Simulation summary

formula	case	method	remark	vibrational frequency in the harmonic approximation [cm^-1]
amorphous SiO2 surface model (OH coverage = 4.1 nm⁻²)	band of the Si-O stretch of OH bonded to Si (one mode per cell) at the reacting site after the step O-H* + SiMe3Cl → O-SiMe2Cl* + CH4, 1.5 nm² surface cell	PBEsol	such values missed their lab check in r2SCAN+rVV10; one small patch, and a learned potential made the glass; the product may have lower forms; less sure, as it couples to atoms that were held	903